Computed values

CaHgGe in P4/nmm
functional: LDA (VWN)
remark: doubtful: it includes the strain energy of another functional's geometry
relative energy vs. the P63/mmc polymorph: 58.04 meV/atom

cubic LiS in F-43m, No. 216
functional: RPA@r2SCAN
relative energy vs. the P63/mmc polymorph: 712.6 meV/atom

BaSn in P4/mmm
functional: PET-OMat-S (machine-learned potential)
relative energy vs. the P63/mmc polymorph: -19.47 meV/atom

hexagonal YZnGa in P-6m2, No. 187
functional: LDA
remark: doubtful: it includes the strain energy of another functional's geometry
relative energy vs. the P63/mmc polymorph: 9.82 meV/atom